Calculated properties

SOGGA gives TiPt2In intermetallic in P4/mmm, No. 123 a density of states within about 0.2 eV of the Fermi level of 0.693 states/eV per atom and a mean Fermi velocity of 3.311 10⁵ m/s.